Within ωB97M-V//ωB97X-D3(BJ), the gas-phase ion-pair formation e⁻ + SiH2(NEt2)2 → SiH2(NEt2)⁻ + NEt2⁺ (rearranged) + e⁻ (remark: not checked against measurements) is found to have a 0 K thermochemical threshold energy of 7.91 eV.

Within B2GP-PLYP-D3(BJ)//ωB97X-D3(BJ), the gas-phase dissociative ionization e⁻ + AlMe(O2CH) → Al(O2CH) + CH3⁺ + 2 e⁻ (remark: not checked against measurements) is found to have a 0 K thermochemical threshold energy of 11.61 eV.

the gas-phase dissociative ionization e⁻ + GaMe(tBu) → Ga(tBu)⁺ + CH3 + 2 e⁻ was studied in ωB97M-V//ωB97X-D3(BJ) (remark: not checked against measurements), where its 0 K thermochemical threshold energy equals 8.24 eV.

the gas-phase dissociative ionization e⁻ + MeOCH2CH2OMe → CH3OCHCH2OCH3 + H⁺ + 2 e⁻ (parent molecule: 1,2-dimethoxyethane) was studied in ωB97M-V//ωB97X-D3(BJ), where its 0 K thermochemical threshold energy equals 17.42 eV.